| Crystal | Case | Theory | Density of states within about 0.2 eV of the Fermi level [states/eV per atom] |
|---|---|---|---|
| orthorhombic nickel monogermanide | at 3 GPa | LDA (VWN) | 0.289 |